WIr2Cu [I4/mmm] / DFT (r2SCAN) / resistivity times mean free path, ρλ (in the basal plane) 13.72 10⁻¹⁶ Ω m² / resistivity times mean free path, ρλ (along c) 7.097 10⁻¹⁶ Ω m²